GaSb, interstitial Al atom, charge state +1, free-carrier scattering neglected; PBEsol (partly with r2SCAN force constants) + T-matrix and Boltzmann transport (remark: the same calculation in r2SCAN missed its lab check on dopants that give free carriers; the defect's scattering is probably a little low; from a small supercell, whose images affect the defect strongly; the host's gap nearly or wholly closes in this functional); lattice thermal conductivity at 300 K for a defect concentration of 1 × 10¹⁷ cm⁻³: 29.9 W m-1 K-1; phonon thermal conductivity at 300 K and a defect density of 1 × 10¹⁸ cm⁻³: 29.6 W m-1 K-1; phononic thermal conductivity at 300 K with 1 × 10¹⁹ defects per cubic centimetre: 27.3 W m-1 K-1; κL at 300 K with 1 × 10²⁰ defects/cm³: 18.4 W m-1 K-1; κL at 300 K with 1 × 10²¹ defects/cm³: 8.34 W m-1 K-1
α-cristobalite SiO2(101) with 4.9 Q3 silanols (single Si-OH) per nm², reaction O-VO(OiPr)2* + H → O-VO(OiPr)(OCMe2)* + H2 (hydrogen abstraction by a radical; following O-H* + VO(OiPr)3 → O-VO(OiPr)2* + iPrOH; the grafted V is bonded to one O of the surface), cell cross-section 1.63 nm² parallel to the surface; HSE06-D3(BJ)//r2SCAN+rVV10 (remark: not checked against measurements); binding energy before reaction (negative if bound): 0.06 eV; net reaction energy including product desorption, from separated reactants to separated products: -1.47 eV; reaction energy for the lowest-energy site found, between separated reactants and separated products: -1.58 eV; energy of reaction from isolated reactants to adsorbed products, before any product desorbs: -1.53 eV; energy cost of desorbing the gaseous product from the surface: 0.07 eV
O atom taking the place of an N dangling-bond atom backed by two Ga and one Al, near the interface of Si3N4 deposited on polar-face Al0.25Ga0.75N, Si3N4/Al0.25Ga0.75N interface 2, nitrogen-polar (000-1) orientation of the Al0.25Ga0.75N, 1.0 Å into the Al0.25Ga0.75N; r²SCAN (remark: one site in one model; the defect moves or rebonds away from this site; not checked against measurements); passivation reaction energy (negative if exothermic) exchanging atoms with O2 molecules and N2 molecules at a Fermi level at mid-gap of Al0.25Ga0.75N: -3.56 eV
reaction Mo((CH3)3CN)2(N(CH3)2)2(g) + 2 SiH3CH3(g) → MoSi2(s) + 2 (CH3)3CNH2(g) + 2 CH3NCH2(g) + C2H4(g) + 3 H2(g); rev-vdW-DF2 (remark: this method missed its lab check, putting depositions too far uphill); reaction energy (electronic): 0.95 eV; Gibbs reaction energy at 200 °C, all gases at 1 bar each: -2.34 eV; Gibbs reaction energy at 300 °C, all gases at 1 bar each: -2.96 eV; Gibbs reaction energy at 400 °C, all gases at 1 bar each: -3.60 eV
Al(CH2CHCH2)(C2H5)2(ads) → Al(CH2CHCH2)(C2H5)(ads) + C2H5(ads) on NiAl(100) with Al termination; rev-vdW-DF2; Al-C bond length in the transition state (breaking bond): 3.55 angstrom; magnitude of the TS imaginary frequency with the slab atoms held fixed: 124 cm-1; zero-point energy correction to the forward activation energy: -0.05 eV
pristine NiO(100) surface, reaction NiCl2* + CO(g) → NiCl2(CO)* at a top Ni atom (originally bonded to 5 O), simulation cell with a 1.38 nm² cross-section parallel to the surface; r2SCAN+rVV10 (remark: not checked against measurements; a state may be metastable); reaction energy of ligand uptake: -0.83 eV
sapphire (Al2O3), La substituting for Al complexed with La substituting for Al, charge +1, spin 1/2, about C1 symmetry, nucleus: O with 3 Al at 1.87 to 1.97 Å and 1 La at 2.64 Å, with the most spin; r2SCAN on HSE06 geometries (remark: in a test radical the isotropic part was over 25% off the all-electron value); Fermi contact hyperfine coupling a_iso of ¹⁷O: -73.1 MHz; A_dip(¹⁷O) (A∥ = A_iso + 2A_dip): -70.5 MHz
ZnF2(110) slab, ligand transfer F* + SnCl4 → Cl* + SnFCl3, which hands Cl to a top Zn atom (originally bonded to 5 F), simulation cell with a 1.65 nm² cross-section parallel to the surface; rev-vdW-DF2//r2SCAN+rVV10 (remark: not checked against measurements; the product has a lower form); reaction energy ΔE = E(separated products) − E(separated reactants): 0.56 eV; desorption energy of the gaseous reaction product: 1.80 eV
interfacial Ge dangling bond (Si₂Ge back-bonds) at SiO2 on unstrained Si0.5Ge0.5(001), 0.5 Å into the Si0.5Ge0.5 from interface 2, total charge 0, reaction: Ge• + HF → Ge-F + H; r2SCAN + transition-state theory with a kT/h prefactor (remark: one path at one site in one model; the released atom ends up bonded, not free; not checked against measurements); lg(kf/s⁻¹), ZPE-corrected, at 125 °C: 1.3; lg(kf/s⁻¹), ZPE-corrected, at 400 °C: 6.3; log10(k_rev/s⁻¹) with zero-point energy correction at 125 °C: -1.2; log10(k_rev/s⁻¹) with zero-point energy correction at 400 °C: 4.8
amorphous In-Ga oxide (In:Ga = 2:1), O atom (neighbours In at 2.08 Å (which has 6 O), In at 2.11 Å (6 O), In at 2.14 Å (5 O), In at 2.32 Å (6 O)), defect-free, quenched sample 2, 1 eV broadening, energy scale calibrated to ZnO's measured peak; r2SCAN with half a core hole (remark: such values missed their lab check; a learned potential made the glass); E_onset (O K-edge, σ = 0.25 Mb): 531.76 eV; center of gravity of the O K-edge absorption from 528 to 548 eV: 538.76 eV; O K-edge XAS peak position (1st of 3 peaks): 533.3 eV; O K-edge NEXAFS peak energy (2nd peak out of 3): 535.8 eV; photon energy at the 3rd of 3 O K-edge absorption maxima: 539.9 eV
the gas-phase protolysis Al(CH3)2F + HF → Al(CH3)F2 + CH4; PBE0-D3(BJ)//ωB97X-D3(BJ) (remark: the same calculation in ωB97M-V missed its lab check on activation energies); activation enthalpy ΔH‡ at 298 K for the singlet pathway from isolated reactants: -29.9 kJ/mol
N2O* → NO* + N* on Ir(111) precovered with 2.9 CH2CHCH2/nm², 1.03 nm² of surface per periodic cell; rev-vdW-DF2 (remark: the barrier may be far too high, as the path may not begin at the reactant's lowest pose); dTS(N–N) of the breaking bond: 1.63 angstrom; magnitude of the TS imaginary frequency with the slab atoms held fixed: 294 cm-1; net adsorbate charge at the transition state from Bader analysis: -1.16 e; zero-point energy correction to the forward activation energy: -0.04 eV
GaAs, O substituting for As complexed with S substituting for As, charge +1, spin 1/2, about Cs symmetry, nucleus: As with 4 Ga at 2.45 to 2.46 Å, 6.23 Å from the atom with the most spin, mean of 2 alike; PBEsol on HSE06 geometries (remark: this charge is never the stable one); net spin within the atom's Voronoi cell: 0.019 electrons
OH-covered monoclinic HfO2(-111) (2.3 terminal OH nm⁻², 2.3 bridging OH nm⁻²), band of the symmetric Hf-O stretch of OH bonded to two Hf (mixed with the bend of OH bonded to two Hf; Hf-O stretch of OH bonded to two Hf; 2 modes per cell) at the reacting site before the step O-H* + O-HfCl3* → (O)2HfCl2* + HCl (earlier: HfCl4 binds at O-H and loses Cl as HCl), cell covering 1.3 square nanometres; PBEsol; mean bond distance of the stretching bonds: 2.105 angstrom
F_O in a-InGaZnO4, mean over sites, EF = E_CBM, vs. ½F2 and ½O2; DD-PBE0 (remark: a learned potential made the glass; not checked against measurements; some sites trap no further electrons); defect formation energy, q = +1: -0.48 eV
bare hexagonal La2O3(0001), band of the rock of CH3 bonded to N (mixed with the antisymmetric N-C stretch of CH3 bonded to N; the 3rd highest in wavenumber of 4 such; one mode per cell) at the reacting site after the step SiMe3(NMe2) → SiMe3* + NMe2*, cell covering 1.2 square nanometres; PBEsol (remark: such values missed their lab check in r2SCAN+rVV10; the product may have lower forms); harm. freq.: 1022 cm-1